DFT results

According to one-shot HSE06 on r²SCAN+rVV10 orbitals and geometries, a free-standing (001) film of 6 cation layers cut from tetragonal (P42/nmc) ZrO2 (indexed on a 3.6 × 3.6 × 5.2 Å cell, with 2 × (O added as a peroxide) on each face per 26 Å² cell) (remark: not checked against measurements; the k-mesh can miss a band edge) has an ionization energy averaged over both surfaces of 7.55 eV, an electron affinity χ (two-surface average) of 3.16 eV and a calculated band gap E_g (counting any surface states) of 4.40 eV.
At the r²SCAN+rVV10 level, a substrate-free HfO2 film with a thickness of 8 cation layers, cut parallel to the (101) plane of the polar Pca21 crystal (polarization along c, 1 OH⁻ adsorbed on the positive surface and 1 H⁺ on the negative surface per 36 Å² cell) (remark: not checked against measurements; sensitive to the arrangement of H; the k-mesh can miss a band edge) shows an ionisation potential at the positive polar surface of 6.26 eV, an ionization energy of the negative polar surface of 6.06 eV, an electron affinity of the positive polar surface of 1.83 eV, a P− surface electron affinity of 1.64 eV and a calculated band gap E_g (counting any surface states) of 4.43 eV.